Computed values

Crystal; Symmetry; Method; States at Fermi level with spin-orbit coupling [per eV per atom]
Rb2InNp3O12; C2/m; DFT-r2SCAN; 0.54